Calculated properties

We ran LDA on tetragonal PdSr$_2$H$_4$ (I4/mmm, #139) and found that its elastic constant C13 is 28.82 GPa, its elastic constant C33 is 84.90 GPa, its elastic constant C44 is 18.99 GPa, its Poisson's ratio (Hill average) is 0.275, its longitudinal speed of sound in a polycrystal is 4.093 km/s and its transverse speed of sound in a polycrystal is 2.279 km/s. When tetragonal Al$_2$NiRu (P4/mmm, #123) is calculated with HSE06, the elastic constant C13 is 108.0 GPa, the elastic constant C33 is 363.6 GPa, the elastic constant C44 is 110.6 GPa, the Poisson's ratio (Hill average) is 0.251, the longitudinal speed of sound in a polycrystal is 6.994 km/s and the transverse speed of sound in a polycrystal is 4.035 km/s. When rhombohedral SnLu$_2$Se (R$\bar{3}$m, #166) is calculated with PBEsol, the elastic constant C13 is 58.37 GPa, the elastic constant C33 is 108.1 GPa, the elastic constant C44 is 63.87 GPa, the Poisson's ratio (Hill average) is 0.336, the longitudinal speed of sound in a polycrystal is 3.267 km/s and the transverse speed of sound in a polycrystal is 1.625 km/s.